Calculated properties

Within transition-state theory with Eckart tunneling on PBE0-D3(BJ)//ωB97X-D3(BJ), the oxidative addition Pt(CH$_3$)$_2$(g) + CH$_3$OH(g) → PtH(CH$_3$O)(CH$_3$)$_2$(g) (remark: the same calculation in ωB97M-V missed its lab check on rates; may be far slower at low pressure) is found to have a log10 of the rate constant in cm³ molecule⁻¹ s⁻¹ (100 °C, high-pressure limit) of -23.4, a log10 of the rate constant in cm³ molecule⁻¹ s⁻¹ (200 °C, high-pressure limit) of -21.5, a log10 of the rate constant in cm³ molecule⁻¹ s⁻¹ (300 °C, high-pressure limit) of -20.1 and a log10 of the rate constant in cm³ molecule⁻¹ s⁻¹ (400 °C, high-pressure limit) of -19.2.
O at the As position (OAs) in CuAu-type In$_{0.5}$Ga$_{0.5}$As (In and Ga in alternate (001) planes (the real alloy is mostly random), charge +1, atom: Ga with 1 O at 1.94 Å and 3 As at 2.47 to 2.53 Å, 1.9 Å from the defect) was studied in r2SCAN ΔSCF (remark: such values missed their lab check, which had only other elements; one k-point can split like atoms by about 0.3 eV), where its initial-state part of the Ga 2p shift (relative to the perfect crystal) equals 0.18 eV and its final-state (screening) part of the Ga 2p shift (relative to the perfect crystal) equals 0.19 eV.
Within r2SCAN+rVV10, bis(2,4-dimethylpentadienyl)ruthenium adsorbed on β-Si$_3$N$_4$(0001) with mixed OH/NH termination (6.0 and 6.0 groups per nm², respectively) (1.50 nm² cell) (remark: the slab has a lower form) is found to have a change in the cell's dipole moment on adsorption (positive if its positive end points outward) of 0.90 e Å, a zero-point correction to the adsorption energy of 0.04 eV and a harmonic entropy of adsorption (250 °C, 1 bar) of -188 J/(mol K).
the elementary step CO$_2$* + * → CO* + O* on Pt(111) was studied in r2SCAN+rVV10//rev-vdW-DF2 (remark: the same calculation in rev-vdW-DF2 missed its lab check), where its activation barrier from the adsorbed reactant equals 0.97 eV and its energy of the transition state relative to the gas-phase reactant equals 0.71 eV.
the reaction SiCl2CH2CHCH2* → CH2CHCH2* + SiCl2* on Ni-terminated δ-Ni2Si(100) (axes b < a < c) was studied in optB88-vdW//rev-vdW-DF2 (remark: the same calculation in rev-vdW-DF2 missed its lab check), where its activation barrier from the adsorbed reactant equals 0.97 eV.
Within r2SCAN, an N dangling bond (backed by two Si) near the interface of nitrided SiO2 on Si(110) (0.2 Å into the Si from interface 2) (remark: one site in one model; shallow levels aren't counted; the defect moves or rebonds away from this site) is found to have a stable charge with the Fermi level at the VBM of Si of 1 e and a stable charge with the Fermi level at the CBM of Si of 0.00 e.
Within r2SCAN+SOC + a Boltzmann size-effect model, orthorhombic Ni$_3$Sb (averaged over orientations, single crystal with fully diffuse surfaces, with the a axis shorter than b) (remark: not checked against measurements; its bulk resistivity comes from a calculation that missed its lab check) is found to have a thin-film resistivity at 295 K (5 nm thick) of 21.4 μΩ cm, a thin-film resistivity at 295 K (10 nm thick) of 16.8 μΩ cm, a thin-film resistivity at 295 K (20 nm thick) of 14.4 μΩ cm and a thin-film resistivity at 295 K (50 nm thick) of 13.1 μΩ cm.
the reaction Rh(acac)(cod)* → Rh(cyclo[CCH2CH2CHCHCH2CH2CH])(acac)* + H* on Rh(211) (acac: acetylacetonate, cod: 1,5-cyclooctadiene) was studied in harmonic transition-state theory on rev-vdW-DF2 (remark: this method missed its lab check on barriers), where its log10 of the forward rate constant in s⁻¹ (200 °C) equals 12.5, its log10 of the forward rate constant in s⁻¹ (300 °C) equals 12.7, its log10 of the forward rate constant in s⁻¹ (400 °C) equals 12.8, its log10 of the backward rate constant in s⁻¹ (300 °C, per site at unit coverages) equals 1.3 and its log10 of the reaction probability per collision from the gas (300 °C) equals 0.0.
The etch step *Al + *OH + HBr(g) → *Al-Br + H2O(g) (HBr turning OH into H2O; once the site has reacted with 1 HBr) on bare α-Al2O3(0001) (1.37 nm² cell) was studied in transition-state theory on RPBE//r2SCAN+rVV10 (remark: not checked against measurements; the barrier may be largely the molecule's release from another site; the products lie above the transition state), where its log10 of the rate of crossing the barrier in s⁻¹ (from the gas at 1 Torr, per free site, 600 °C) equals 1.6, its log10 of the rate constant of crossing the barrier in s⁻¹ (from the adsorbed state, 25 °C) equals 3.3, its log10 of the rate constant of crossing the barrier in s⁻¹ (from the adsorbed state, 250 °C) equals 7.3 and its log10 of the rate constant of crossing the barrier in s⁻¹ (from the adsorbed state, 600 °C) equals 9.4.
Within rev-vdW-DF2, Mo(CH$_3$NCH$_2$) adsorbed on the Mo(110) surface (remark: this method missed its lab check) is found to have a formation energy (against Mo(s), CH4(g), NH3(g) and H2(g)) of 1.72 eV.
Within PBEsol, silicon-on-rhodium-site plus rhodium monovacancy pair in cubic RhSi (P2$_1$3, No. 198) (remark: the same calculation in r2SCAN missed its lab check on diffusion in compounds; a lower path may exist) is found to have a migration barrier of 2.81 eV and an activation energy of diffusion, formation plus migration (stoichiometric crystal at 300 °C) of 7.99 eV.
Within rev-vdW-DF2//r2SCAN+rVV10, the reaction O-H* + MoO2Cl2 → O-MoOCl2(OH)* at a full inhibitor layer of ethanol (bound by EtOH + OH* → C2H5O* + H2O; 4.7 per nm²), less one molecule per cell, on a-Ta$_2$O$_5$ (4.7 OH/nm²) (1.27 nm² cell) (remark: not checked against measurements; one patch of a glass that a learned potential made; the slab has a lower form) is found to have a transition-state energy (relative to the separated reactants) of -0.34 eV, an activation barrier (from the adsorbed state) of 0.56 eV, a shift of the transition-state energy by the inhibitor (inhibited less uninhibited surface, each at its best site) of 1.09 eV and a reaction energy (from the separated reactants to the adsorbed products) of -0.51 eV.
An added O atom (bonded to 1 Al at 1.87 Å and 2 Ti at 1.88 to 2.10 Å; 2.1 Å into the amorphous Al2O3 from the electrode's outer plane) at interstitial O (2.1 Å into the amorphous Al2O3 from the electrode's outer plane) in a stack of TiN(001)/amorphous Al$_2$O$_3$/TiN(001) with an excess of 5.2 O atoms nm⁻² was studied in PBEsol ΔSCF on r2SCAN geometries (remark: atoms' shifts narrowly missed their lab check; one small model of the interface; the stack has a lower, rebuilt form; includes a wider rearrangement of the stack; atoms move off their sites; the oxide's binding energies are probably too high), where its core-level O 1s binding energy (from the Fermi level, calibrated to one measured line) equals 530.84 eV.
Ge on Si's site in α-quartz SiO2 (P3221) (net spin 0 μB at charge 0 and 1 μB at charge -1) was studied in r2SCAN (remark: the same atoms are lower as another defect; one vibration describes it poorly; from an extrapolated curve; such barriers missed their lab check, and real ones can be far lower), where its classical capture barrier from the configuration-coordinate curves (electron capture at charge 0) equals 0.50 eV, its Marcus capture barrier (electron capture at charge 0) equals 0.47 eV and its Marcus capture barrier (hole capture at charge -1) equals 1.18 eV.
Within LAK on r2SCAN geometries, a Zn atom (bonded to 4 O; 3.07 Å from the defect) at interstitial H (charge -1; as a hydroxyl; nearest metals Ga at 2.5 Å, Ga at 2.6 Å, In at 2.8 Å, Ga at 3.1 Å and Ga at 3.1 Å) in amorphous phase of In-Ga-Zn-O with 2:1:1 cation stoichiometry (remark: such values missed their lab check; a learned potential made the glass; it may ionize in a larger cell; metals trap two of the electrons, and in HSE06 such forms are almost never as stable as charge +1; includes a lasting rearrangement of the glass) is found to have a quadrupole coupling C_Q of ⁶⁷Zn of 20.1 MHz.
Within optB86b-vdW on r2SCAN geometries, Ru migration by the vacancy mechanism in WC (P-6m2) (on W's site, paired with a vacancy of W, rich limits set by the pure elements or spontaneous vacancies, ignoring other compounds) (remark: the same calculation in r2SCAN missed its lab check; diffusion in real samples may be far faster) is found to have an activation energy of diffusion with equilibrium vacancies (W-rich) of 10.33 eV and an activation energy of diffusion with equilibrium vacancies (C-rich) of 9.84 eV.